We ran r2SCAN meta-GGA on MnPd14Au in P4/mmm and found that its site moments (Mn) is 4.24 μB and its site moments (Au) is 0.05 μB. When C24H22O12P4Rb2 in P-1 is calculated with r2SCAN+rVV10, the nearest neighbours (H–O) is 1.02 Å, the nearest neighbours (H–C) is 1.08 Å, the nearest neighbours (C–C) is 1.39 Å, the nearest neighbours (P–O) is 1.50 Å and the nearest neighbours (Rb–O) is 2.84 Å. We ran r2SCAN meta-GGA on CoNiAl2 in P4/mmm and found that its field gradient Vzz (Co) is -0.16 ×10²¹ V/m², its field gradient's asymmetry (Co) is 0.00, its quadrupole coupling size (Co) is 1.67 MHz, its highest NQR line (Co) is 0.357 MHz, its field gradient Vzz (Ni) is 0.00 ×10²¹ V/m² and its field gradient Vzz (Al) is 0.38 ×10²¹ V/m². We ran r2SCAN with spin–orbit coupling on Na2LiY3Se6 in C2/m and found that its valence split off energy is 0.42 eV, its valence spin splitting is 0.00 meV, its valence spin splitting coefficient α is 0.00 eV Å, its conduction spin splitting is 0.00 meV and its conduction spin splitting coefficient α is 0.00 eV Å.